DFT results

formula, system, functional, remark, "vertical transition level relative to the valence band maximum of Si0.75Ge0.25, q = 0 → -1 [eV]", E_relax after vertical transition (0 → -1) [eV], mass-weighted distortion ΔQ (0/-1) [amu^½ Å]
Cu on Si's site near the interface of pseudomorphic Si0.75Ge0.25 on Si(001), "2.0 Å from the interface 1 plane, in Si0.75Ge0.25, coordinated to 4 Si", HSE06, one site in one model, 0.31, 0.10, 1.9